## MgScRhZn (space group #216), (1 1 0) surface, thickness t = 11.3 Å
MACE-MPA-0 (machine-learned potential) results
surface energy: 1.08 J/m²

## LaFeCoB2 (space group #119), (1 0 0) surface, thickness t = 7.3 Å
GGA-PBEsol results
surface energy: 2.49 J/m²